{"compound": "Cd-doped 4H-SiC (P6₃mc, 3.0×10²¹ cm⁻³, 6.25% of Si sites substituted)", "system": "periodic array of neutral dopants, site beside 4 C (hexagonal), at the undoped r2SCAN lattice, site symmetry 3m, no spin-orbit coupling", "method": "LAK on r2SCAN geometries", "remark": "not checked against measurements; another form is close in energy, and other methods may prefer it; the conduction band edge is ill-defined", "shift on doping of the fourth-lowest level into which the conduction band edge splits (minority spin) [eV]": 0.732, "spectral weight of the fourth-lowest level into which the conduction band edge splits (minority spin) [%]": 9}